Simulation summary

Q: What does r2SCAN molecular dynamics give for one impact of a neutral 25 eV Ar atom on bare amorphous Al2O3 (incident along the normal, aimed at a point 0.1 Å from the highest atom, which is O, on a line that passes 0.10 Å from O at the top and 1.49 Å from Al 0.5 Å below the top, slab at 0 K, depths below the host's highest atom, negative above it) (remark: the total energy wasn't well conserved; one trajectory, not a mean; a learned potential made the glass)?
A: The substrate kinetic energy Ek at 338.8 fs is 6.71 eV.

Q: What does r2SCAN molecular dynamics give for one impact of a neutral 25 eV Ar atom on β-Si3N4(0001) terminated by 6.0 NH2 and 6.0 NH per nm², dosed with 5.3 HCl per nm² (incident along the normal, on a line that passes 1.56 Å from Cl 2.5 Å above the top and 0.60 Å from H 0.7 Å above the top, slab at 0 K, depths below the host's highest atom, negative above it) (remark: one trajectory, not a mean)?
A: The substrate kinetic energy Ek at 39 fs is 4.82 eV, the substrate kinetic energy Ek at 46 fs is 4.38 eV, the substrate kinetic energy Ek at 71 fs is 7.50 eV, the substrate kinetic energy Ek at 72.4 fs is 8.05 eV, the substrate kinetic energy Ek at 206.8 fs is 8.19 eV and the substrate kinetic energy Ek at 329 fs is 6.43 eV.

Task: estimate the r2SCAN molecular dynamics result for one impact of a neutral 25 eV Xe atom on pristine molybdenum (110) surface (incident along the normal, on a line that passes 0.87 Å from Mo at the top and 0.84 Å from Mo 2.1 Å below the top, slab at 0 K, depths below the host's highest atom, negative above it) (remark: one trajectory, not a mean).
Answer: substrate kinetic energy Ek at 1.3 fs 0.00 eV, substrate kinetic energy Ek at 11.6 fs 0.00 eV, substrate kinetic energy Ek at 22.3 fs 0.00 eV, substrate kinetic energy Ek at 33 fs 0.01 eV, substrate kinetic energy Ek at 44 fs 0.19 eV and substrate kinetic energy Ek at 54.6 fs 5.27 eV

Q: What does r2SCAN molecular dynamics give for one impact of a neutral 50 eV Ar atom on Si(111) fully capped with H on top Si sites, 5.2 nm⁻² of which have been exchanged for Cl (incident along the normal, aimed at a point 0.1 Å from the highest Si atom, on a line that passes 0.10 Å from H 1.5 Å above the top and 0.10 Å from Si at the top, slab at 0 K, depths below the host's highest atom, negative above it) (remark: one trajectory, not a mean)?
A: The substrate kinetic energy Ek at 432.4 fs is 2.94 eV.

Task: estimate the r2SCAN molecular dynamics result for one impact of a neutral 15 eV Ar atom on GaN(0001) with 75% of a monolayer of Cl, counted per top Ga atom (incident along the normal, on a line that passes 1.42 Å from Cl 1.8 Å above the top and 0.16 Å from Ga 0.1 Å below the top, slab at 0 K, depths below the host's highest atom, negative above it) (remark: one trajectory, not a mean).
Answer: substrate kinetic energy Ek at 251.2 fs 5.19 eV and substrate kinetic energy Ek at 335.4 fs 4.45 eV

Q: What does r2SCAN molecular dynamics give for one impact of a neutral 25 eV Ar atom on initially bare TiN(100), after 11.2 exchanges per nm² of N for 2 O (incident along the normal, on a line that passes 1.72 Å from O 0.4 Å above the top and 1.61 Å from O 0.2 Å above the top, slab at 0 K, depths below the host's highest atom, negative above it) (remark: one trajectory, not a mean)?
A: The substrate kinetic energy Ek at 40 fs is 12.10 eV, the substrate kinetic energy Ek at 53.8 fs is 9.39 eV, the substrate kinetic energy Ek at 72.6 fs is 7.84 eV, the substrate kinetic energy Ek at 97.9 fs is 7.48 eV, the substrate kinetic energy Ek at 134.8 fs is 8.71 eV and the substrate kinetic energy Ek at 151.6 fs is 9.97 eV.

Q: What does r2SCAN molecular dynamics give for one impact of a neutral 25 eV Ar atom on SiO2 α-quartz (0001) with 9.7 geminal Si–OH per nm², following replacement of 9.7 OH per nm² with F (incident along the normal, on a line that passes 1.19 Å from F 1.3 Å above the top and 1.39 Å from Si at the top, slab at 0 K, depths below the host's highest atom, negative above it) (remark: one trajectory, not a mean)?
A: The substrate kinetic energy Ek at 34.1 fs is 6.15 eV, the substrate kinetic energy Ek at 42.3 fs is 4.54 eV, the substrate kinetic energy Ek at 97.7 fs is 9.25 eV, the substrate kinetic energy Ek at 161.6 fs is 8.77 eV, the substrate kinetic energy Ek at 211.7 fs is 7.11 eV and the substrate kinetic energy Ek at 241.1 fs is 7.20 eV.